4H-SiC, C on the Si site adjacent to a substitutional O impurity at the C site (C_Si–O_C), 4H polytype, charge +1, spin 1/2, on the hexagonal site of C and the quasi-cubic site of Si, about Cs symmetry, nucleus: Si with 4 C at 1.87 to 1.91 Å, 2.67 Å from the atom with the most spin, mean of 2 alike / HSE06 (remark: the isotropic part lacks core polarization) / smallest-magnitude principal value of the ²⁹Si hyperfine tensor: -66.3 MHz / intermediate-magnitude principal value of the ²⁹Si hyperfine tensor: -67.7 MHz / largest-magnitude principal value of the ²⁹Si hyperfine tensor: -80.4 MHz